First-principles data

r²SCAN+rVV10 run on Cl on S's site beside a vacancy of S across the layer in free-standing monolayer 2H-WS2 (remark: not checked against measurements) finished: formation energy of the neutral defect, referenced to Cl₂ gas and α-S = 3.96 eV
HSE06 run on Ti on W's site in free-standing monolayer 2H-WSe2 (remark: a lower bound, as the guest's own compounds aren't counted; not checked against measurements) finished: formation enthalpy of the neutral defect, ΔHf(q = 0), W-rich, Ti chemical potential set by hcp Ti = -0.68 eV, formation enthalpy of the neutral defect, ΔHf(q = 0), Se-rich, Ti chemical potential set by hcp Ti = -2.62 eV
rev-vdW-DF2 run on free-standing 1T-SnS₂ monolayer with Na at the Sn site (remark: the same atoms are lower as another defect; a lower bound, as the guest's own compounds aren't counted; not checked against measurements) finished: neutral defect formation energy (Sn-rich, Na from bcc Na) = 1.82 eV, neutral defect formation energy (S-rich, Na from bcc Na) = 0.71 eV
HSE06 run on a vacancy of Mo beside an adatom of H in free-standing monolayer 2H-MoS2 (remark: a lower bound, as the guest's own compounds aren't counted; not checked against measurements) finished: energy of formation when neutral, molybdenum-rich, taking hydrogen from H₂ gas = 7.31 eV, energy of formation when neutral, sulfur-rich, taking hydrogen from H₂ gas = 4.39 eV
rev-vdW-DF2 run on Te substitutional at the Mo site of freestanding single-layer 2H-MoTe₂ (remark: not checked against measurements) finished: formation energy when neutral (from solid Te and bcc Mo) = 3.84 eV, neutral-state formation energy at the Mo-rich chemical potential limit = 4.11 eV, neutral-state formation energy at the Te-rich chemical potential limit = 3.31 eV
rev-vdW-DF2 run on in-layer Li interstitial defect in free-standing ML 2H-MoSe₂ (remark: the same atoms are lower as another defect; not checked against measurements) finished: defect formation energy in the neutral charge state, with the Li chemical potential set by bcc Li = 3.01 eV